ordered Hf₀.₂₅Ti₀.₇₅O₂(101̄) (Cm) by r2SCAN+rVV10 → E_surf 1.0 J/m2
ZrWRe2N6 (C2) by DFT (r2SCAN) → net spin moment 0.0 μB per atom